DFT results

When TiZr3Pt4 (space group Pmmm) is calculated with EAM (force field), the volume per atom is 18.9 Å3/atom.